crystal & symmetry & system & functional & remark & result & measured \\
\hline
AlCV2 MAX phase & P6_3/mmc & - & r2SCAN & - & volume 12 Å³/atom & - \\
monoclinic AlGa2N3 & Cm & neutral missing N atom (site 6 of 6), 36-atom supercell, referenced to the pure elements & r2SCAN & - & formation energy 5.3 eV & - \\
monoclinic ordered W0.5Mo0.5Te2 & Cm & two-dimensional crystal, layer count 4 & r2SCAN+D3(BJ) & doubtful & ionization energy 4.9 eV & - \\
rhombohedral CSi3 & R3m & B incorporated on the C sublattice, 11.1% B doping & PBEsol & - & lattice constant a 3.321 Å; lattice constant c 18.02 Å; mean distance from the doped site to its 4 nearest neighbours 2.015 Å; change in volume per atom 1.555 % & - \\
trigonal AsBrCr & P3m1 & two-dimensional crystal, layer count 4 & LDA & doubtful & work function 5.2 eV & - \\
orthorhombic GeIrPtSi (100) surface & Pmn2_1 & 3.6 Å thin film & PBEsol & - & work function 4.7 eV & - \\
zinc-blende CdO & - & neutral missing O atom, oxygen-rich, 32 atoms/cell & MACE-MPA-0 (machine-learned potential) & - & formation energy 2.6 eV & - \\
trigonal CHfMoN (11-20) surface & P3m1 & 4.5 Å thin film & PBEsol & - & work function 3.9 eV & - \\
hexagonal HfN2W (11-20) surface & P-6m2 & 5.8 Å thin film & PBEsol & - & surface energy 2.7 J/m2 & - \\
trigonal BiBr3 & P-31m & two-dimensional crystal, number of layers: 1 & HSE03 & - & calculated band gap 3.6 eV & - \\
tetragonal CdCoGeNi (110) surface & P4mm & 8.0 Å thin film & LDA & - & density of states within about 0.2 eV of the Fermi level 0.674 states/eV per atom & - \\
Sr2Ge & Pnma & (010) surface, 5.1 Å film & PBEsol & - & surface energy 0.5 J/m2 & - \\
B31 NiSi (001) surface & - & 5.5 Å thin film & r2SCAN & - & density of states within about 0.2 eV of the Fermi level 0.553 states/eV per atom & - \\
monoclinic AlGaInN3 & Cm & - & PET-MAD-S 1.6 (machine-learned potential) & - & volume 12 Å³/atom & - \\
tetragonal Cu3Sc & I4/mmm & - & PBEsol & - & calculated band gap 0.0 eV & - \\
tetragonal CoFe2Mn (110) surface & P4mm & 5.9 Å thin film & r2SCAN & - & net magnetic moment 2.7 μB/atom & - \\
triclinic O2Si & P1 & neutral missing O atom (site 8 of 8), oxygen-rich, 24 atoms/cell & SevenNet-l3i5 (machine-learned potential) & - & formation energy 5.7 eV & - \\
HfSiC2 & P3m1 & neutral C vacancy (next to 1 Hf and 3 Si), 32-atom cell, from the pure elements & PBE & - & formation energy 1.8 eV & - \\
monoclinic CuNi (100) surface & C2/m & 6.2 Å thin film & CHGNet 0.3.0 (machine-learned potential) & - & surface energy 1.6 J/m2 & - \\
rhombohedral MgPb (11-20) surface & R-3m & 8.9 Å thin film & r2SCAN & - & work function 3.8 eV & - \\
rock-salt PbTe (001) surface & - & 9.7 Å thin film & WC & - & calculated smallest direct gap 0.859 eV & bulk PbTe (rocksalt, Fm-3m): smallest direct gap 0.32 eV (300 K, direct) \\
monoclinic HfTe4V & P2/m & two-dimensional crystal, number of layers: 1 & r2SCAN & - & density of states within about 0.2 eV of the Fermi level 0.391 states/eV per atom; spin polarisation near the Fermi level 52.22 %; largest spin moment on one atom 1.763 μB & - \\
TiW & Cmmm & (100) surface, 6.3 Å film & r2SCAN+SOC & - & calculated band gap 0.0 eV & - \\
orthorhombic Ag2Cl5Na3 (010) surface & Immm & 8.3 Å thin film & r2SCAN & - & electron affinity 2.8 eV & - \\
monoclinic Hf2S6Ti & C2/m & - & PBE+D3(BJ) & doubtful & mean electron effective mass 0.65 m_e & - \\
orthorhombic Al4Ba & Immm & at a (100) biaxial strain of -3% & PBE & - & lattice constant a 4.443 Å; lattice constant b 4.671 Å; lattice constant c 10.99 Å & - \\
Se2W & - & Br incorporated on the Se sublattice in a sheet, 1 of 24 replaced & PBE & doubtful: it includes the strain energy of another functional's geometry & substitution energy 1.7 eV & - \\
monoclinic Ag2O4SiZn & Pc & - & r2SCAN & - & mean distance from O to its nearest neighbour 1.638 Å & - \\
CuO & - & two-dimensional crystal & HSE06 & - & calculated band gap 0.0 eV & - \\
monoclinic ordered Ga0.6Al0.4P & Cm & Ge incorporated on the P sublattice (site 4 of 5), 1 of 15 replaced & MACE-MPA-0 (machine-learned potential) & - & substitution energy 1.5 eV & - \\
W & - & (110)-oriented slab, thickness: approx. 13 Å & r2SCAN & - & density of states within about 0.2 eV of the Fermi level 0.538 states/eV per atom & - \\
monoclinic Al5CoNi2Rh2 (100) surface & C2/m & 5.9 Å thin film & PET-OMat-S (machine-learned potential) & - & surface energy 1.8 J/m2 & - \\